Computed values

With PBEsol ΔSCF on HSE06 geometries, we obtain for an In atom (bonded to 5 O at 2.11 to 2.25 Å; 2.4 Å from the defect's centre; 0.1 Å into the amorphous In3GaZn2O8 from the interface) at an O vacancy (charge +2; 0.7 Å into the amorphous In3GaZn2O8 from the interface) in a stack of amorphous In3GaZn2O8 with an amorphous HfO2 overlayer (remark: atoms' shifts narrowly missed their lab check; one small model of the interface) a final-state (screening) contribution to the In 3d binding energy shift relative to the same atom in the defect-free structure of -0.04 eV.